DFT results

compound & space group & case & functional & remark & result & observed \\
\hline
NaKH2 & No. 160 & - & LDA & - & calculated E_gap 2.4 eV & - \\
Hg5Se4Te & R3m & -2.4% uniaxial strain along [0001] & Stillinger-Weber (force field) & - & V/N 29 Å3/atom & - \\
Ta2TiNb3 & No. 166 & - & PET-OMat-S (machine-learned potential) & - & V/N 18 Å3/atom & - \\
Na2CdSiSe4 & No. 121 & - & r2SCAN+D3(BJ) & doubtful & electron effective mass 0.43 m_e & - \\
RbLi2ScP2 & No. 164 & - & LDA & - & V/N 20 Å3/atom & - \\
Ta3NbN2 & No. 156 & - & PET-OMat-S (machine-learned potential) & - & V/N 14 Å3/atom & - \\
Y2Ti3MnAl4C2 & No. 69 & - & PBEsol & not the ground state & E_form -0.4 eV per atom & - \\
Si (silicon) & No. 11 & at 8 GPa & PBEsol & doubtful: the gap is so narrow that the bands may be crossed or inverted & calculated E_gap 0.0 eV & Si (diamond structure, Fd-3m) at ambient pressure: band gap 1.12 eV \\
Sb4SeS & No. 2 & - & rVV10 & - & V/N 33 Å3/atom & - \\
Ta3Ni & No. 223 & - & SOGGA & - & near-Fermi-level density of states (DOS, window half-width ≈ 0.2 eV) 0.979 states/eV per atom & - \\
Au3Cu5 & Cmmm & at 3 GPa & PBEsol & without LO-TO splitting & highest phonon wavenumber at q = 0 (without LO–TO splitting) 224 1/cm & - \\
TaZn & No. 123 & - & OFR2 & - & near-Fermi-level density of states (DOS, window half-width ≈ 0.2 eV) 0.392 states/eV per atom; average vF 6.805 10⁵ m/s & - \\
Sn5Se4Te & No. 166 & - & PBEsol & without LO-TO splitting & highest phonon wavenumber at q = 0 (without LO–TO splitting) 151 1/cm & - \\
ScInS2 & P63/mmc & - & PBEsol+D3(BJ)-ATM & - & V/N 21 Å3/atom & - \\
Ba2AgAuSb2 & No. 187 & - & PET-OMat-S (machine-learned potential) & - & modulus of rigidity (Hill average) 24.01 GPa; isotropic Young's modulus in the Voigt–Reuss–Hill (VRH) scheme 59.91 GPa; single-crystal elastic constant C11 92.65 GPa; single-crystal elastic constant C12 32.53 GPa; single-crystal elastic constant C13 21.10 GPa; single-crystal elastic constant C33 46.49 GPa & - \\
TaTiN2 & Cmc21 & - & HSEsol & - & calculated E_gap 0.0 eV & - \\